First-principles data

Calculations on the conversion of adsorbed CH₃C(CH)CHC(CH₂)CH₃ and adsorbed oxygen into adsorbed CH₃C(CH)CHC(CH)CH₃ and adsorbed OH on Ru(101̄5) with rev-vdW-DF2 (remark: not checked against measurements) yield a reaction energy (each species adsorbed separately) of 0.03 eV.
With RPBE//rev-vdW-DF2, we obtain for the reaction CHCHCHCCCHO* → CHCCCHO* + C2H2* on Mo(110) (remark: not checked against measurements) a reaction energy (each species adsorbed separately) of -0.95 eV.